Calculated properties

According to r2SCAN, a CsCl-type BeCo(310) slab has a surface energy σ of 2.4 J m⁻².